* hexagonal NdH₃O₃, neutral missing Nd atom, 28-atom cell, from the pure elements: SevenNet-l3i5 (machine-learned potential) energy of formation 12.98 eV
* Ti10PdSb5 in C2, neutral Ti vacancy (6-fold site), 32-atom cell, from the pure elements: r²SCAN+SOC (remark: doubtful: it includes the strain energy of another functional's geometry) energy of formation 1.83 eV
* W₆Ti in R-3m, neutral missing W atom (next to 3 Ti and 11 W), 28-atom cell, Ti-rich: vdW-DF3-opt2 (remark: doubtful: it includes the strain energy of another functional's geometry) energy of formation 4.61 eV
* SrPd2Bi2 in P-1, neutral Pd interstitial, 30-atom cell, from the pure elements: MACE-MPA-0 (machine-learned potential) energy of formation -0.05 eV
* ZnPd₉Nb₂ in P4/mmm, neutral missing Nb atom, 24-atom cell, from the pure elements: BEEF-vdW (remark: doubtful: it includes the strain energy of another functional's geometry) energy of formation 2.06 eV
* CuIr₇ in Fm-3m, neutral Ir-on-Cu antisite, 32-atom cell, Ir-rich: HSE06 hybrid DFT (remark: doubtful: it includes the strain energy of another functional's geometry) energy of formation -0.47 eV
* Al₂Ni₃Co₂ in C2/m, neutral interstitial O atom, 28-atom cell, from the pure elements: BEEF-vdW (remark: doubtful: it includes the strain energy of another functional's geometry) energy of formation 0.40 eV
* Al₈Cu₄La in Immm, neutral Al self-interstitial, 26-atom cell, from the pure elements: PET-OMat-S (machine-learned potential) (remark: doubtful: a label or description may not fit the structure that was computed) energy of formation 2.33 eV